Simulation summary

- wurtzite Al0.75Sc0.25N with Lu on 2.08% of the cation sites, stress-free, one quasi-random Al35Sc12LuN48 cell, uniform polarization reversal through the layered hexagonal structure: r2SCAN (remark: the same calculation in r2SCAN+rVV10 missed its lab check; real films switch at far lower fields) intrinsic coercive field from the maximum slope of the switching path, forward 18.4 MV/cm, backward intrinsic coercive field (maximum-slope estimate from the switching path) 17.5 MV/cm
- InCl₂(PH₃) → InCl₂ + PH₃ (gas phase): ωB97M-V//ωB97X-D3(BJ) (remark: not checked against measurements) BDE(0 K) 0.43 eV
- gas-phase reaction Cu(dmap)2 → CuH(dmap) + CH3N(CH3)CH2C(CH3)O, dmap: 1-dimethylamino-2-propoxide: transition-state theory on ωB97M-V//PBE0-D3(BJ) with Lindemann falloff (remark: this method missed its lab check on main-group rates; the saddle lies below the separated products) log10 of the rate constant in s⁻¹ at 300 °C in 100 Pa of N₂ -0.4
- trigonal Ti₃O (space group P312), DFT-r2SCAN optimised crystal structure: HSE06 ballistic-limit conductance per cross-sectional area, current crossing the (0001) plane 0.234 ×10¹⁵ S/m², ballistic-limit conductance per cross-sectional area, current crossing the (101̄0) plane 0.165 ×10¹⁵ S/m², ballistic-limit conductance per cross-sectional area, current crossing the (112̄0) plane 0.168 ×10¹⁵ S/m², ballistic-limit conductance per cross-sectional area, current crossing the (101̄1) plane 0.184 ×10¹⁵ S/m²
- threefold-coordinated Si atom (Si_3≡Si•) near the interface of HfO₂/SiO₂ on Si(001), 0.6 Å into the Si from interface 4, the lower (001) face of Si against SiO2, total charge 0, reaction: Si• + H2 → Si-H + H: r2SCAN (remark: one path at one site in one model; the released atom ends up bonded, not free; an end point may not be fully relaxed; the path dips below its end; the same calculation in HSE06 missed its lab check) total-energy change from initial to final state 0.32 eV
- the gas-phase reaction [ZnHF]2 → 2 ZnHF: a collision-limit estimate on PBE0-D3(BJ) (remark: not checked against measurements) common logarithm of an upper bound on the high-pressure-limit rate constant in s⁻¹ at 200 °C 3.5, common logarithm of an upper bound on the high-pressure-limit rate constant in s⁻¹ at 300 °C 5.7, common logarithm of an upper bound on the high-pressure-limit rate constant in s⁻¹ at 400 °C 7.3
- monoclinic HfO₂ (space group P2₁/c), Zr substitutional on Hf, lowest-energy configuration for each charge state: DD-r2SCAN (remark: the supercell may bias an open shell's anisotropy; not checked against measurements) dE_f/dε_∥ ((001) biaxial strain, tension positive, charge state -1, E_F = E_VBM) -70 meV/%, dE^f/dε under [100] uniaxial tension, charge state -1, E_F = E_V -81 meV/%
- pristine CoO(100) surface, reaction Co* + HCOOH(g) → Co(HCOO)* + H* (on O) at a top Co atom (originally bonded to 5 O), cell area 1.42 nm²: RPBE//r2SCAN+rVV10 (remark: not checked against measurements) reaction energy for uptake of the ligand -0.55 eV
- cubic Ca (space group Im3̄m), DFT-r2SCAN optimised crystal structure: PBEsol (remark: the lattice has imaginary phonons at 295 K in one or more functionals) ρ₀ × λ, isotropic constant electron mean free path 12.9 ×10⁻¹⁶ Ω m²
- orthorhombic Hf₀.₅Zr₀.₅O₂ slab between the (111) surfaces of two TiN electrodes, O atom (bonded to 2 Ti at 2.12 to 2.32 Å and 2 Zr at 2.13 to 2.17 Å; 2.9 Å from the defect's centre; 1.6 Å into the orthorhombic Hf0.5Zr0.5O2 from the electrode's outer plane that the polarization points towards) at Al on Ti's site (in the electrode's outer plane that the polarization points towards) in a stack: r2SCAN ΔSCF (remark: atoms' shifts narrowly missed their lab check; one small model of the interface; includes a wider rearrangement of the stack; atoms move off their sites; the stack's own moments are left out) O 1s core-level shift (CLS) referenced to the same atom in the defect-free cell -0.35 eV
- gas-phase silylation WH2Cp2 + SiH4 → WH2(SiH3)Cp + CpH: transition-state theory with Eckart tunneling on r2SCAN-D4//ωB97X-D3(BJ) (remark: not checked against measurements; in ωB97M-V at 300 °C it's limited by the products' separation, so only an upper bound; a ground state's spin is unsure; needs a change of spin, so may be far slower; strong spin-orbit coupling is left out) log10(k_∞/cm³ molecule⁻¹ s⁻¹) at 100 °C on the singlet surface -46.3, log10(k_∞/cm³ molecule⁻¹ s⁻¹) at 200 °C on the singlet surface -37.5, log10(k_∞/cm³ molecule⁻¹ s⁻¹) at 300 °C on the singlet surface -31.8, log10(k_∞/cm³ molecule⁻¹ s⁻¹) at 400 °C on the singlet surface -27.8
- amorphous InGaZnO4, O atom (bonded to 1 In, 1 Ga and 1 Zn; to 2 In, 1 Ga and 1 Zn without the defect; 2.61 Å from the defect) at an O vacancy (charge 0; the missing O was bonded to 1 In, 1 Ga and 1 Zn; nearest metals In at 1.6 Å, Ga at 1.6 Å, Zn at 2.7 Å, Zn at 3.1 Å and Ga at 3.4 Å): LAK on r2SCAN geometries (remark: such values missed their lab check; a learned potential made the glass) ¹⁷O C_Q 3.43 MHz
- rock-salt MgO, Na substitutional on Mg: HSE06 (remark: the host's gap may be too narrow; not checked against measurements) (0/−) CTL above the VBM 0.31 eV, (0/−) CTL below the CBM 6.23 eV
- bare Mo(110), Cl atom (bonded to Si, and to Mo of the surface; one of 3 alike) of intact adsorbed SiCl4, coverage 0.89 per nm²: r2SCAN on r2SCAN+rVV10 geometries (remark: at best metastable, as a reacted form is lower) Cl Bader charge (ground state) -0.76 e, final-state Bader charge of Cl, including the core-hole charge -0.19 e, Bader electrons gained by the adsorbate upon core-hole creation (overestimates the charge transfer) 0.66
- elementary step cyclo[CH(SiI₃)CHCHCHCH]_ads → Cp_ads + SiI₃_ads at the nickel/silicon-terminated NiSi(111) surface: rev-vdW-DF2 (remark: this method missed its lab check) forward barrier E_a,fwd, referenced to the adsorbed reactant 0.61 eV, apparent activation energy relative to the gas-phase reactant -1.51 eV
- volume diffusion of C in BCC Nb: r2SCAN (remark: this method missed its lab check) migration barrier of the interstitial C 1.39 eV
- reactant complex of the gas-phase protolysis Ir(C2H4)2Cp + HI → Ir(C2H4)2I + CpH, singlet spin state: ωB97X-D3(BJ) length of the Ir–C bond that is cleaved in the reaction 2.21 Å, Ir-C MBO (bond broken on reaction) 1.98, length of the H–I bond that is cleaved in the reaction 1.64 Å, H-I MBO (bond broken on reaction) 0.86, r(Ir–I) for the bond made in the reaction 4.11 Å, Mayer bond order of the Ir–I bond formed in the reaction 0.03
- the aqueous cleavage of the Si-O bond of Si((CH2)3NH2)(OH)2-OSiH3 (a cluster model of a low-k film or a silane's monolayer) by OH⁻, 3 further explicit waters, etchant at 1 mol/L, associative path: ωB97M-V/SMD//B3LYP-D4 (remark: this method missed its lab check) gas-phase electronic energy component of the Gibbs free energy of activation at 25 °C 3.0 kJ mol⁻¹, solvation part of ΔG_act (continuum model, T = 25 °C) 41.0 kJ mol⁻¹, zero-point component ΔE_ZPE of the Gibbs activation energy at 25 °C 4.7 kJ mol⁻¹, thermal enthalpy contribution to the Gibbs free energy of activation at 25 °C -6.3 kJ mol⁻¹, entropic component of the activation free energy (−TΔS, 25 °C) 16.6 kJ mol⁻¹
- the reaction O2* → 2 O* on Ir(111) precovered with 1.2 (MeCp) per nm², 1.61 nm² cell: r2SCAN+rVV10//rev-vdW-DF2 (remark: not checked against measurements) energy change of the surface reaction, each species adsorbed on its own -2.46 eV
- pristine TiN(100), MoO2Cl2 adsorbed on a full inhibitor layer of butyltrihydroxysilane (bound by Si(nBu)(OH)3 → SiC4H11O3* + ½ H2; 5.6 per nm²), supercell area of 1.78 nm²: r2SCAN+rVV10 minimum Mo(molecule)–H(inhibitor) distance 2.96 Å, h(Mo) of the precursor above the uppermost heavy atom of the unperturbed layer 3.0 Å, net Bader charge of the adsorbed molecule -0.22 e
- non-crystalline In–Ga–Zn oxide with [In]:[Ga]:[Zn] = 2:2:1, In atom (bonded to 6 O; 3.83 Å from the defect) at interstitial H (charge +1; as a hydroxyl; nearest metals Ga at 2.4 Å, In at 2.5 Å, Ga at 2.5 Å, Zn at 2.6 Å and Ga at 2.9 Å): LAK on r2SCAN geometries (remark: such values missed their lab check, which had only other elements; a learned potential made the glass) ¹¹⁵In nuclear quadrupole coupling constant (C_Q) 232 MHz
- PtAl2 (space group Fm-3m), F migration by the interstitial mechanism: PBEsol on rescaled r2SCAN geometries (remark: not checked against measurements; a lower, broken-up form of the interstitial isn't counted; one hop wasn't confirmed by a DFT saddle, so a barrier may be higher; in at least one functional the barrier is too small to resolve) activation barrier for 3D migration neglecting zero-point vibrational energy -0.06 eV, ZPE-corrected 3D migration barrier (ZPE from r2SCAN) -0.08 eV
- aqueous-phase [MoF₄(H₂O)₂]−, S = 3/2 state in an octahedral environment: B3LYP-D4/C-PCM with no outer waters shortest molybdenum–fluorine bond length 2.022 Å, longest bonded Mo–F distance 2.049 Å, Mo–OH2 bond length 2.232 Å
- the reaction Zn(Me-amd)* → Zn* + Me-amd* on Ni(111), Me-amd: N,N'-dimethylacetamidinate: rev-vdW-DF2 (remark: this method missed its lab check) forward barrier E_a,fwd, referenced to the adsorbed reactant 0.16 eV
- clean Si₀.₇₅Ge₀.₂₅(001) 2x1, reaction SiH4(g) → SiH3* + H* (dissociative adsorption) at the two atoms of one dimer (bare Si and bare Si), surface supercell of 2.41 nm²: RPBE//r2SCAN+rVV10 (remark: not checked against measurements; one random arrangement of the alloy) adsorption energy before reaction (negative if bound) 0.16 eV, reaction energy with the separated reactants as the zero of energy, to the product -1.63 eV
- cubic Cu (space group Fm3̄m), As replacing Cu at the coherent twin interface with (111) twin plane: r2SCAN (remark: this method missed its lab check) Δγ per 1% of sites (dilute random solution estimate) -6.1 mJ/m²
- gas-phase reaction Ge(CH2Ph)Cl3 → GeCl3 + CH2Ph: a collision-limit estimate on ωB97M-V//PBE0-D3(BJ) (remark: not checked against measurements) common logarithm of an upper bound on the high-pressure-limit rate constant in s⁻¹ at 200 °C -10.7, common logarithm of an upper bound on the high-pressure-limit rate constant in s⁻¹ at 300 °C -5.3, common logarithm of an upper bound on the high-pressure-limit rate constant in s⁻¹ at 400 °C -1.5
- amorphous Al₂O₃ surface bearing 7.2 OH groups per nm², Mo(CO)6 adsorbed on a full inhibitor layer of hexanethiol (bound by HexSH + OH* → C6H13S* + H2O; 4.5 per nm²), less one molecule per cell,, supercell area of 1.11 nm²: r2SCAN+rVV10 (remark: one patch of a glass that a learned potential made; the slab has a lower form) minimum O(molecule)–H(inhibitor) distance 2.53 Å, h(Mo) of the precursor above the uppermost heavy atom of the unperturbed layer 0.4 Å, net Bader charge of the adsorbed molecule -0.03 e
- Pt adatom on free-standing 1H-MoS₂ monolayer with a θ = 21.8° 5-7 tilt GB featuring Mo-Mo bonds, relaxed adsorption geometry: r2SCAN+rVV10 q_Bader(Pt) -0.34 e, site-projected moment of Pt (Hirshfeld scheme) 0.00 μB, total magnetic moment 0 μB, shortest Pt–S interatomic distance 2.30 Å, shortest Pt–Mo interatomic distance 2.58 Å
- amorphous SiO2 with 4.1 Si-CH3 per nm², surface O atom (bonded to 2 Si, and to Hf of the adsorbate; 1.5 Å below the adsorbate-free surface's top heavy atom; one of 2 alike) beside intact adsorbed HfCl4, coverage 0.69 per nm²: r2SCAN+rVV10 (remark: one small patch, and a learned potential made the glass; at best metastable, as a reacted form is lower) O-Si bond length (min) 1.63 Å, d_max(O–Si) 1.66 Å, O–Hf bond length to the adsorbate 2.35 Å
- *POF₃ → *PF₃ + *O over Rh(211): rev-vdW-DF2 (remark: not checked against measurements) energy change of the surface reaction, each species adsorbed on its own -0.56 eV
- amorphous Si3N4 with 4.3 NH2 and 4.3 NH per nm², F atom (bonded to Cl; accepting an H bond from N; one of 3 alike) of intact adsorbed ClF3, coverage 0.86 per nm²: PBEsol ΔSCF on r2SCAN+rVV10 geometries (remark: not checked against measurements; one small patch, and a learned potential made the glass; the surface is metastable, as it has a lower form; at best metastable, as a reacted form is lower; less sure, as electrons probably drifted into a level that the hole pulls down) F 1s core-level shift relative to F bonded to Cl in gas-phase ClF₃ (heavy-atom neighbor at 1.71 Å) -4.12 eV